Simulation summary

r2SCAN+D4 gives rhombohedral Ga₆AlSb₇ (R3m, rhombohedral) a mean electron effective mass of 0.03 m_e.
PBEsol+U predicts that rhombohedral SrPbF₆ (R3̄m, rhombohedral) has a mean electron effective mass of 0.59 m_e.
TASK gives trigonal InAl₃AsSb₃ (P3m1, trigonal) a mean electron effective mass of 0.14 m_e.
HISS predicts that NaLiHgSiSe4 (I-4) has a mean electron effective mass of 0.20 m_e.
HSE06 predicts that Sr2ScBiO6 (R-3) has a mean electron effective mass of 0.61 m_e.
LDA gives orthorhombic Ca₂MgSbAs (Cmc2₁, orthorhombic) a mean electron effective mass of 0.31 m_e.
PBEsol predicts that MgAu2O4 (I41/a) (remark: doubtful: two programs disagree under PBEsol) has a mean electron effective mass of 4.24 m_e.
rMGGAC predicts that tetragonal Ca₂GaNbO₆ (I4/m, tetragonal) (remark: doubtful) has a mean electron effective mass of 2.22 m_e.
r2SCAN+D4 predicts that Ca2ZnO3 (Cc) has a mean electron effective mass of 0.41 m_e.
TM predicts that trigonal FrAu₃S₂ (P3̄m1, trigonal) has a mean electron effective mass of 0.33 m_e.
HSE06 gives trigonal Al₆NP₅ (P3m1, trigonal) a mean electron effective mass of 0.29 m_e.
PBEsol gives rhombohedral MgGeN₂ (R3̄m, rhombohedral) (remark: doubtful: the gap is so narrow that the bands may be inverted) a mean electron effective mass of 0.17 m_e.
r2SCAN predicts that Sr2HfZrO6 (Pm) has a mean electron effective mass of 0.55 m_e.
SCAN predicts that Sr3PbO4 (I4mm) has a mean electron effective mass of 0.68 m_e.
MS2 gives tetragonal LiSr₂NSe (P4/mmm, tetragonal) a mean electron effective mass of 0.24 m_e.
r2SCAN+rVV10+SOC predicts that tetragonal NaCd₂AlS₄ (I4̄2m, tetragonal) has a mean electron effective mass of 0.23 m_e.